MnFePd2 (I-4m2)
functional: WC
net magnetization: 0.14 μ_B/atom